Simulation summary

| Compound | Symmetry | Theory | net magnetization [Bohr magnetons per atom] |
|---|---|---|---|
| rhombohedral Zn4Co3 | R-3m | PBEsol+SOC | 0.53 |